{"formula": "LiNbO3-type LiTaO3", "case": "Gd_Ta center", "xc": "HSE06", "distance from the Gd atom to its nearest neighbour, O (charge +4) [Å]": 2.09, "displacement of the Gd atom from the lattice site (charge +4) [Å]": 0.20, "distance from the Gd atom to its nearest neighbour, O (charge +3) [Å]": 2.10, "displacement of the Gd atom from the lattice site (charge +3) [Å]": 0.14, "distance from the Gd atom to its nearest neighbour, O (charge +2) [Å]": 2.11, "displacement of the Gd atom from the lattice site (charge +2) [Å]": 0.11}